Calculated properties

BaNbO2(AsO4) (P21/c, #14) / r2SCAN meta-GGA / band-gap shift per unit pressure: -9.6 meV/GPa / calculated band gap volume deformation potential: 0.57 eV / calculated logarithmic volume derivative of the minimum direct bandgap: 0.29 eV / bulk modulus of elasticity: 59.0 GPa
tetragonal trithallium lead pentabromide / r²SCAN+rVV10 / band-gap shift per unit pressure: -114 meV/GPa / calculated band gap volume deformation potential: 2.64 eV / calculated logarithmic volume derivative of the minimum direct bandgap: 2.53 eV / bulk modulus of elasticity: 23.1 GPa
LaGaV2O8 (P-3m1, #164) / r2SCAN meta-GGA / band-gap shift per unit pressure: 21.7 meV/GPa / calculated band gap volume deformation potential: -2.47 eV / calculated logarithmic volume derivative of the minimum direct bandgap: -2.23 eV / bulk modulus of elasticity: 114 GPa
Dy4Si2O7S3 (I41/amd, #141) / r2SCAN meta-GGA (remark: 4f levels left out) / band-gap shift per unit pressure: 1.6 meV/GPa / calculated band gap volume deformation potential: -0.21 eV / calculated logarithmic volume derivative of the minimum direct bandgap: -0.21 eV / bulk modulus of elasticity: 133 GPa
zinc monosulfide (ZnS) (R3m, #160) / r2SCAN meta-GGA / band-gap shift per unit pressure: 58.7 meV/GPa / calculated band gap volume deformation potential: -4.61 eV / calculated logarithmic volume derivative of the minimum direct bandgap: -4.61 eV / bulk modulus of elasticity: 78.5 GPa; vs lab value: ZnS (phase not stated): pressure slope of the gap 65 meV/GPa (direct gap E0); ZnS (β, F-43m): bulk modulus 76.6 GPa
SbH3SO4F6 (P-1, #2) / r²SCAN+rVV10 / band-gap shift per unit pressure: -29.0 meV/GPa / calculated band gap volume deformation potential: 0.44 eV / calculated logarithmic volume derivative of the minimum direct bandgap: 0.00 eV / bulk modulus of elasticity: 15.2 GPa
Y6CrO12 (R-3, #148) / r2SCAN meta-GGA / band-gap shift per unit pressure: -13.9 meV/GPa / calculated band gap volume deformation potential: 2.15 eV / calculated logarithmic volume derivative of the minimum direct bandgap: 1.56 eV / bulk modulus of elasticity: 155 GPa
ZnCoTi(PO4)3 (R3c, #161) / r²SCAN+U / band-gap shift per unit pressure: 28.3 meV/GPa / calculated band gap volume deformation potential: -4.13 eV / calculated logarithmic volume derivative of the minimum direct bandgap: -4.11 eV / d ln M/d ln V: 0.00 / bulk modulus of elasticity: 146 GPa
Mg30ZnNiO32 (P4/mmm, #123) / r²SCAN+U / band-gap shift per unit pressure: 10.0 meV/GPa / calculated band gap volume deformation potential: -1.69 eV / bulk modulus of elasticity: 169 GPa
K3AlAs2 (P-1, #2) / r²SCAN+rVV10 / band-gap shift per unit pressure: 45.7 meV/GPa / calculated band gap volume deformation potential: -0.88 eV / calculated logarithmic volume derivative of the minimum direct bandgap: -0.88 eV / bulk modulus of elasticity: 19.3 GPa
bytízite (Cu3SbSe3) / r2SCAN meta-GGA / band-gap shift per unit pressure: -25.0 meV/GPa / calculated band gap volume deformation potential: 1.43 eV / calculated logarithmic volume derivative of the minimum direct bandgap: 0.09 eV / bulk modulus of elasticity: 57.0 GPa
CaNi2(P2O7)2 (P1, #1) / r²SCAN+U / band-gap shift per unit pressure: 26.3 meV/GPa / calculated band gap volume deformation potential: -1.70 eV / calculated logarithmic volume derivative of the minimum direct bandgap: -1.71 eV / d ln M/d ln V: 0.01 / bulk modulus of elasticity: 64.7 GPa